Simulation summary

TiWNi₄ (space group C2/m, #12)
functional: DFT-PBE
density of states within about 0.2 eV of the Fermi level: 0.637 states/eV per atom